Formula, Space group, Functional, Result
AlLaSe2, P2_1, rMS-RPBEl, hole mass (harmonic mean over directions) 0.366 m_e
InAl3Zn2O8, R-3m, PBEsol, hole mass (harmonic mean over directions) 1.767 m_e; shear modulus (Hill average) 90.69 GPa; Young's modulus (Hill average) 233.1 GPa; highest zone-centre vibration of the computed cell 689.8 cm⁻¹; energy of mixing from ZnAl2O4 and ZnIn2O4 in the Fd-3m structure 47.08 meV/atom; Poisson's ratio (Hill average) 0.285
AlCsTe2, C2/c, HSE06, hole mass (harmonic mean over directions) 0.969 m_e
Cu2Lu2Sr2Se3S3, Cm, PBEsol, hole mass (harmonic mean over directions) 0.471 m_e; shear modulus (Hill average) 31.33 GPa; Young's modulus (Hill average) 79.83 GPa; highest zone-centre vibration of the computed cell 287.1 cm⁻¹; energy of mixing from SrLuCuSe3 and SrLuCuS3 in the Cmcm structure 3.520 meV/atom; Poisson's ratio (Hill average) 0.274
Sc2Se3, P-3m1, mBEEF, hole mass (harmonic mean over directions) 0.750 m_e
BaSeS, Cmcm, rev-vdW-DF2, hole mass (harmonic mean over directions) 0.576 m_e
CaAu2GeS2Se2, C2, r2SCAN+D3(BJ), hole mass (harmonic mean over directions) 0.658 m_e
TlYSTe, R3m, rMGGAC, hole mass (harmonic mean over directions) 0.349 m_e